Calculated properties

Calculations on delta-AuSn (+1.2% biaxial strain parallel to (0001)) with r2SCAN+D3(BJ) yield a DOS within ~0.2 eV of EF of 0.313 states/eV per atom, an average Fermi velocity of 12.11 10⁵ m/s, an E(ε) − E(0) of 3.528 meV atom⁻¹ and a mean in-plane stress σ∥ (positive = tensile) of 2.030 GPa.
With hybrid DFT (HSE06), we obtain for orthorhombic CsHg₂ (Imma) (remark: doubtful: it relaxed to a cell whose proportions differ from the given one's by over 8%) a DOS within ~0.2 eV of EF of 0.550 states/eV per atom.
Calculations on tetragonal NbRu₂Pt (P4/mmm) with MS-PBEl yield a DOS within ~0.2 eV of EF of 0.679 states/eV per atom and an average Fermi velocity of 4.838 10⁵ m/s.
Calculations on TiNbO4 (I-4m2) (+1% uniaxial strain along [001]) with DFT-PBEsol yield a DOS within ~0.2 eV of EF of 0.620 states/eV per atom, a spin polarization near the Fermi level of 58.79 %, a highest spin moment of any atom of 0.353 μB, an E(ε) − E(0) of 0.256 meV atom⁻¹ and a uniaxial tensile stress (negative in compression) of 0.757 GPa.
Calculations on InAl4N4Sb (R3m) with DFT (r2SCAN) yield a DOS within ~0.2 eV of EF of 0.101 states/eV per atom.
With DFT-PBEsol, we obtain for IrAg5 (Cmmm) a DOS within ~0.2 eV of EF of 0.489 states/eV per atom, an arithmetic mean of the Voigt and Reuss shear moduli of 39.54 GPa, a Hill-averaged Young's modulus of 108.9 GPa, a ν_VRH of 0.377, a polycrystalline longitudinal sound velocity of 3.989 km/s and a transverse sound velocity vt of the polycrystalline aggregate of 1.774 km/s.
Calculations on MnNiIrSn (Pmmm) with WC yield a DOS within ~0.2 eV of EF of 0.507 states/eV per atom, an average Fermi velocity of 3.484 10⁵ m/s, a spin polarization near the Fermi level of -36.54 % and a highest spin moment of any atom of 3.437 μB.
Calculations on CaAuAs (P-6m2) with DFT-PBEsol yield a DOS within ~0.2 eV of EF of 0.294 states/eV per atom, an average Fermi velocity of 4.639 10⁵ m/s, an arithmetic mean of the Voigt and Reuss shear moduli of 27.57 GPa, a Hill-averaged Young's modulus of 72.92 GPa, an elastic tensor component C11 of 152.6 GPa and an elastic tensor component C12 of 96.48 GPa.
With DFT (r2SCAN), we obtain for tetragonal Pt₂Al₃ (I4/mmm) (fixed Co₂Al₃ cell) a DOS within ~0.2 eV of EF of 0.188 states/eV per atom.
Calculations on orthorhombic ordered ScAs₀.₇₅Sb₀.₂₅ (Cmmm) with DFT (r2SCAN) yield a DOS within ~0.2 eV of EF of 0.117 states/eV per atom, an arithmetic mean of the Voigt and Reuss shear moduli of 54.02 GPa, a Hill-averaged Young's modulus of 133.8 GPa, a ν_VRH of 0.239, a polycrystalline longitudinal sound velocity of 5.603 km/s and a transverse sound velocity vt of the polycrystalline aggregate of 3.283 km/s.
Calculations on trigonal BaY (P3̄m1) with DFT-PBEsol yield a DOS within ~0.2 eV of EF of 1.458 states/eV per atom, a Drude plasma energy ħω_p averaged over directions of 2.486 eV, a ħω_p,ab of 2.517 eV, a ħω_p,c of 2.422 eV, a ρ0λ averaged over transport directions of 21.65 10⁻¹⁶ Ω m² and an in-plane ρλ product of 22.03 10⁻¹⁶ Ω m².
With hybrid DFT (HSE06), we obtain for cubic Sn₂C (Fm3̄m) a DOS within ~0.2 eV of EF of 0.195 states/eV per atom and an average Fermi velocity of 9.550 10⁵ m/s.
With mBEEF, we obtain for cubic Ti₆PdIn (Pm3̄) (remark: doubtful: the average over energy may be far from the value at the Fermi level itself, and can even change the other way) a DOS within ~0.2 eV of EF of 1.143 states/eV per atom.
Calculations on cubic Ti₃Ga (Pm3̄n) with HISS yield a DOS within ~0.2 eV of EF of 0.935 states/eV per atom.
Calculations on tetragonal BaZnGa₂Al (I4̄m2) (uniaxially strained by +2% along [001]) with r2SCAN+SOC yield a DOS within ~0.2 eV of EF of 0.309 states/eV per atom, an E(ε) − E(0) of 1.826 meV atom⁻¹ and a uniaxial tensile stress (negative in compression) of 1.262 GPa.
Calculations on BaAuZnIn (R3m) with DFT (LDA) yield a DOS within ~0.2 eV of EF of 0.760 states/eV per atom and an average Fermi velocity of 3.905 10⁵ m/s.